{"formula": "CaLaPdAu", "case": "thin film exposing the (110) face, ~10 Å thick", "xc": "SOGGA", "calculated bandgap energy [eV]": 0.00}
{"formula": "ordered Sn0.125Ge0.75Si0.125", "sg": "I-4", "xc": "TASK", "calculated bandgap energy [eV]": 0.73}
{"formula": "Cd2Zn2S3Se(11-20)", "sg": "R3m", "case": "film 6.0 angstroms in thickness", "xc": "HSE06 hybrid DFT", "calculated bandgap energy [eV]": 2.85}
{"formula": "In4GaPSb4", "sg": "Cm", "case": "(010) surface, 4.5 Å film", "xc": "HSE06 hybrid DFT", "calculated bandgap energy [eV]": 1.74}
{"formula": "LaYGeSe(11-20)", "sg": "R3m", "case": "film 6.3 angstroms in thickness", "xc": "HSE12s", "calculated bandgap energy [eV]": 0.00}
{"formula": "Y3GaSe2", "sg": "Immm", "xc": "HSE06 hybrid DFT", "calculated bandgap energy [eV]": 0.00}
{"formula": "MgAl2SnO6", "sg": "R3", "xc": "DD-r²SCANH", "calculated bandgap energy [eV]": 6.55}
{"formula": "RhPdZnAl", "sg": "P4mm", "xc": "HSE12s", "calculated bandgap energy [eV]": 0.00}
{"formula": "Nb2Cr3C2", "sg": "C2/m", "xc": "DFT-LDA", "calculated bandgap energy [eV]": 0.00}
{"formula": "Ag2AuVSe4", "sg": "P-42m", "xc": "HSE06 hybrid DFT", "calculated bandgap energy [eV]": 1.35}
{"formula": "Nb4CrN5", "sg": "I4/m", "case": "(100) surface, 10.3 Å film", "xc": "HSE06 hybrid DFT", "calculated bandgap energy [eV]": 0.00}
{"formula": "YBr3", "sg": "R-3", "xc": "HISS", "calculated bandgap energy [eV]": 5.57}